Calculated properties

## 4H-SiC, silicon on the carbon site complexed with the fluorine interstitial, 4H polytype, charge 0, spin 1/2, on the hexagonal site of C, about Cs symmetry, nucleus: Si with 4 C at 1.88 to 1.89 Å, 4.84 Å from the atom with the most spin
r²SCAN on HSE06 geometries results
remark: this charge is never the stable one; the isotropic part lacks core polarization
Si-29 contact hyperfine constant: -15.8 MHz
anisotropic ²⁹Si hyperfine constant b (A∥ = a + 2b): -2.94 MHz

## SnO2 in non-crystalline form, one He atom, at one cell's bottleneck, in a ring of 4 Sn and 4 O atoms, centred 1.56 Å from the nearest atom of the undisturbed glass, closest contacts He to O 1.96 Å and He to O 1.98 Å
PBE0-D3(BJ) on r²SCAN+rVV10 geometries results
remark: not checked against measurements; a learned potential made the glass
Ea for permeation (highest transition state on the easiest route through the glass vs. the free gas): 1.76 eV
percolation barrier for diffusion through the glass, measured from the deepest site: 1.32 eV